Calculated properties

PET-OMat-S (machine-learned potential) gives Zr2Ti2B3 (C2/m, No. 12) a formation energy from the elements of -0.34 eV atom⁻¹.